Computed values

Task: estimate the DFT (r2SCAN) result for the (31-2) facet of monoclinic Y4N2SeS2 (space group C2/m, #12).
Answer: ionization energy 4.4 eV